Mg + Cs system (two neutral atoms in free space), lowest-lying state found, measured from the free-atom dissociation limit by scalar-relativistic CCSD(T) (remark: not checked against measurements) -> interaction energy (0.2 Å apart) 11420.8 eV, interaction energy (0.25 Å apart) 7053.9 eV, interaction energy (0.3 Å apart) 4703.0 eV, interaction energy (0.35 Å apart) 3263.2 eV, interaction energy (0.4 Å apart) 2306.0 eV, interaction energy (0.45 Å apart) 1674.2 eV
Hf + Ir system (two neutral atoms in free space), lowest-lying state found, measured from the free-atom dissociation limit by scalar-relativistic PBE0 (remark: not checked against measurements; lacks spin-orbit coupling, which matters here) -> interaction energy (1.8 Å apart) -2.573 eV, interaction energy (2 Å apart) -5.361 eV
Ga + Zr system (two neutral atoms in free space), lowest-lying state found, measured from the free-atom dissociation limit by scalar-relativistic r2SCAN (remark: not checked against measurements) -> interaction energy (0.3 Å apart) 7956.8 eV, interaction energy (0.35 Å apart) 5360.3 eV, interaction energy (0.4 Å apart) 3723.0 eV, interaction energy (0.45 Å apart) 2652.9 eV, interaction energy (0.5 Å apart) 1952.9 eV, interaction energy (0.6 Å apart) 1069.1 eV
Mg + Ni system (two neutral atoms in free space), lowest-lying state found, measured from the free-atom dissociation limit by scalar-relativistic LDA (remark: not checked against measurements) -> interaction energy (0.45 Å apart) 896.9 eV, interaction energy (0.5 Å apart) 657.3 eV, interaction energy (0.6 Å apart) 376.0 eV, interaction energy (0.7 Å apart) 227.8 eV, interaction energy (0.8 Å apart) 138.3 eV, interaction energy (0.9 Å apart) 82.46 eV